Simulation summary

[PBEsol on HSE06 geometries] c-indium oxide, Mo–Ga defect pair (MoIn–GaIn), charge +1, spin 1, on the In site with 6 O at a mean 2.18 Å and the In site with 6 O at a mean 2.19 Å, about C1 symmetry, nucleus: In with 6 O at 2.16 to 2.27 Å, 3.38 Å from the atom with the most spin (remark: not a gapped ground state in this method; the isotropic part lacks core polarization): isotropic part of the ¹¹⁵In hyperfine interaction = 228 MHz, axial component of the ¹¹⁵In hyperfine tensor, (A∥ − a_iso)/2 = 1.77 MHz